Calculated properties

With HSE06 on r2SCAN geometries, we obtain for an In atom (bonded to 6 O; 3.34 Å from the defect) at an O vacancy (charge 0; the missing O was bonded to 2 Ga and 1 Zn; nearest metals Zn at 1.5 Å, Ga at 1.5 Å, Ga at 2.6 Å, In at 3.3 Å and In at 3.8 Å) in low-density amorphous InGaZnO4 (5.24 g/cm³) (remark: such values missed their lab check, which had only other elements; a learned potential made the glass; includes a lasting rearrangement of the glass) a ¹¹⁵In quadrupolar coupling constant C_Q of -333 MHz.